First-principles data

## elementary step CH3C(O)O* + * → CH2C(O)O* + H* on Rh(100)
harmonic transition-state theory on rev-vdW-DF2 results
remark: this method missed its lab check on barriers
log10(k_f/s⁻¹) at 200 °C: 6.5
log10(k_f/s⁻¹) at 300 °C: 7.3
log10(k_f/s⁻¹) at 400 °C: 7.9
log10 of the reverse rate coefficient in s⁻¹ per surface site at 300 °C, for unit coverages of the reacting species: 7.6